[r²SCAN+D3(BJ)] Hf3ZrSn2S4Se8 (Cm): formation energy = -1.26 eV/atom
[r2SCAN meta-GGA] LiSnAs (R-3m) (remark: doubtful: it includes the strain energy of another functional's geometry): formation energy = -0.42 eV/atom
[PBEsol+DMFT] Hf4VC5, (001) slab, film thickness ~11 Å, {100}-oriented with respect to the parent cubic axes: largest lasting moment of a d shell in the paramagnet = 0.182 μB, largest instantaneous moment of a d shell = 1.756 μB, mass enhancement of the quasiparticles = 1.131
[HSE06 hybrid DFT] Ag4Ga4TeSSe6 (P1): density of states within about 0.4 eV of the Fermi level = 0.096 states/eV per atom
[PET-OMAD-S (machine-learned potential)] Mg3AuAg2 (P4/mmm): volume = 17.5 Å³/atom
[DFT-LDA] PtNi2, (010) film, about 11 Å thick, with Co for the outermost Ni: work function = 5.42 eV
[SCAN] KRhSe2 (R-3m): computed widest gap near the Fermi level = 1.141 eV, computed gap between filled and empty levels = 1.141 eV
[PET-OMat-S (machine-learned potential)] MgZrNi2Bi2 (I-42d): shear modulus (Hill average) = 50.99 GPa, Young's modulus (Hill average) = 128.4 GPa, elastic constant C11 = 166.5 GPa, elastic constant C12 = 52.96 GPa, elastic constant C13 = 49.88 GPa, elastic constant C33 = 162.2 GPa
[r2SCAN meta-GGA] Co3Pd3Ni (R3m): magnetic moment = 1.11 μB/atom
[HSE06 hybrid DFT] CaPtAl (Pbcm), (010) surface, 15.1 Å film: computed band gap = 0.00 eV
[rSCAN] CoIrRu16 (C2/m) (remark: doubtful: it includes the strain energy of another functional's geometry): formation energy = 0.12 eV/atom
[HSE06 hybrid DFT] Ti2VPd (Ama2): density of states within about 0.4 eV of the Fermi level = 0.645 states/eV per atom
[HSEsol] Sr2Pt3NiAl4 (C222), Hf substituting for Sr, 1 in 6: density of states within about 0.4 eV of the Fermi level = 0.413 states/eV per atom
[DFT-LDA] (010) BaMg5Pt2 surface (Immm), thickness t = 4.1 Å (remark: doubtful: it includes the strain energy of another functional's geometry): surface energy = 0.86 J/m2
[r2SCAN meta-GGA] (001) Mn2Ni4Zn3 surface (C2/m), thickness t = 7.4 Å (remark: doubtful: it includes the strain energy of another functional's geometry): surface energy = 1.73 J/m2
[HSE06 hybrid DFT] NiPd5C2 (C2): volume = 12.5 Å³/atom